{"formula": "pair of bare Cu(111) and, as its reference, amorphous SiO₂ with 4.1 OH/nm²", "case": "initial uptake of tetrakis(ethylmethylamido)hafnium after the inhibitor pyridine (100 Pa; a layer with a one-molecule gap in each cell wherever it stays), precursor gas at 10 Pa", "xc": "transition-state theory on r2SCAN+rVV10 (no better than guessing on published processes)", "remark": "this method missed its lab check on sticking probabilities; first steps on ideal surfaces, not a film's selectivity; one patch of a glass that a learned potential made; the slab has a lower form; this approach missed its lab check on selectivity; uptake on Cu(111) is rough; uptake on SiO2 may be too high", "log10 of the uptake rate ratio of Cu(111) to SiO₂ at 150 °C": -15.8, "log10 of the uptake rate ratio of Cu(111) to SiO₂ at 250 °C": -14.4, "log10 of the uptake rate ratio of Cu(111) to SiO₂ at 350 °C": 0.0}